near-interface oxygen vacancy in a-HfO₂/a-InGaZn₄O₇ (a-InGaZn₄O₇ side, 4.0 Å from interface 2, local coordination 1 Ga + 2 Zn) was studied in HSE06 (remark: one site in one model; shallow levels aren't counted; includes a wider rearrangement of the stack; a lower structure may be missing), where its stable charge state q for any E_F in the a-InGaZn₄O₇ gap equals 2 e. an O vacancy near the interface of amorphous Al2O3 on amorphous InGaZn4O7 (0.1 Å into the amorphous Al2O3 from interface 1, at a site bonded to 2 Al + 2 Zn) was studied in r2SCAN (remark: one site in one model; shallow levels aren't counted; a nearby site is lower; a lower state of another sort isn't counted; a lower structure may be missing), where its stable charge state q for any E_F in the a-InGaZn₄O₇ gap equals 2 e.